In2Te5 [I4/m] was studied in DFT (r2SCAN) (remark: doubtful: it includes the strain energy of another functional's geometry), where its ΔH_f equals -0.3 eV atom⁻¹. Experimentally, In2Te5 (phase not stated) has a formation enthalpy of -175.3 kJ/mol (298.15 K).
CoNiCu2Al6 [P3m1] was studied in PET-OMat-S (machine-learned potential), where its V/N equals 14 Å^3/atom.
Within PET-MAD-S 1.6 (machine-learned potential), Cd8SSe3Te4 [P3m1] is found to have a Debye characteristic temperature from elastic data of 161.0 K.
Mg(Al) in wurtzite aluminum nitride (1 in every 18 substituted) was studied in DFT (LDA), where its net μ_spin per cell equals 0.925 μ_B and its maximum spin magnetic moment on a single atom equals 0.236 μ_B.
Within MACE-MPA-0 (machine-learned potential), Al2CoNi [P4/mmm] is found to have a V/N of 12 Å^3/atom.
HgS2Te2Zn3 [Cm] was studied in DFT-PBEsol, where its lattice parameter a equals 13.80 Å, its cell parameter along the b axis equals 4.107 Å, its lattice parameter c equals 7.151 Å and its lattice angle β of the conventional cell equals 99.78 °.
P(O) in ferroelectric sodium nitrite (1 in every 16 substituted) was studied in DFT (r2SCAN), where its substitution energy equals 3.7 eV.
Within DFT-PBE, NaSbO2 [C2/c] is found to have a V/N of 16 Å^3/atom.
Within DFT-PBE, S(P) (site 1 of 3) in Al2AsP [Pm] (8.33% S doping) is found to have a calculated widest gap in the density of states around E_F of 1.331 eV and a calculated energy separation between the highest filled and lowest empty states of 0.000 eV.
Within SCAN, PbSe4Sn3 [Pm-3m] (remark: doubtful: it includes the strain energy of another functional's geometry) is found to have an alloy formation enthalpy from the Fm-3m parent compounds PbSe and SnSe of 4.754 meV per atom.
Au substituting for Pt (next to 8 Co and 4 Mn) in Mn3Co3Pt2 [P4mm] (25% Au) was studied in DFT-PBEsol (remark: not the ground state), where its DOS near E_F (about ±0.4 eV) equals 1.081 states/eV per atom, its spin polarisation in the vicinity of the Fermi level equals -38.04 %, its net μ_spin per cell equals 33.28 μ_B and its maximum spin magnetic moment on a single atom equals 3.541 μ_B.
FeOCl-type zirconium nitride iodide was studied in DFT (LDA), where its calculated band gap E_g equals 1.2 eV.